{"formula": "dried a-SiO2 with strained, exposed Si atoms and 1.4 free OH groups per nm²", "case": "C atom (bonded to H and 2 O) of intact adsorbed HCOOH, coverage 0.69 × 10¹⁴ cm⁻²", "xc": "PBEsol ΔSCF on r²SCAN+rVV10 geometries", "remark": "not checked against measurements; one small patch, and a learned potential made the glass; the surface is metastable, as it has a lower form; at best metastable, as a reacted form is lower; less sure, as electrons probably drifted into a level that the hole pulls down", "ΔBE(C 1s) vs. C bonded to H and 2 O in HCOOH(g) [eV]": 0.55}
{"formula": "bare Ru(0001) surface", "case": "C atom (bonded to 2 F and C, and to Ru of the surface; C-F 1.35 to 1.36 Å, C-C 1.44 Å, C-surface Ru 2.07 Å) of intact adsorbed hexafluorobutadiene, coverage 0.99 × 10¹⁴ cm⁻²", "xc": "PBEsol ΔSCF on r²SCAN+rVV10 geometries", "remark": "not checked against measurements", "vacuum-referenced C 1s binding-energy shift (work function of the adsorbate-free surface added) vs. gas-phase C4F6 (C bonded to 2 F and C) [eV]": -2.96}
{"formula": "amorphous HfO2 bearing 6.7 OH groups per square nanometer", "case": "C atom (in C5HF6O2; bonded to O and 2 C; one of 2 alike) of reacted hexafluoroacetylacetone (enol) (split into C5HF6O2 (on Hf) and H (on O)), coverage 0.84 × 10¹⁴ cm⁻²", "xc": "PBEsol ΔSCF on r²SCAN+rVV10 geometries", "remark": "not checked against measurements; one small patch, and a learned potential made the glass; other products may be lower; less sure, as electrons probably drifted into a level that the hole pulls down", "C 1s BE shift from the C site in an isolated Hhfac molecule coordinated to O and 2 C (adjacent non-hydrogen atoms at 1.23, 1.43 and 1.54 Å) [eV]": -2.49}
{"formula": "bare Mo(110)", "case": "C atom (bonded to 3 H and C) of intact adsorbed acetic acid, coverage 0.89 per nm²", "xc": "PBEsol ΔSCF on r²SCAN+rVV10 geometries", "remark": "not checked against measurements", "vacuum-referenced C 1s binding-energy shift (work function of the adsorbate-free surface added) vs. gas-phase AcOH (C bonded to 3 H and C) [eV]": -1.75}
{"formula": "corundum (aluminum(III) oxide)", "case": "defect pair of carbon incorporated on the aluminum sublattice and a missing oxygen atom, charge +1, atom: C with 2 O at 1.34 to 1.35 Å, part of the defect", "xc": "r²SCAN ΔSCF", "remark": "such values missed their lab check; less sure, as charge may have moved towards the hole", "C 1s XPS chemical shift vs. C on the Al site (q = +1) [eV]": -3.35, "final-state contribution to the C 1s core-level shift relative to C on the Al site in charge state +1 [eV]": -0.50}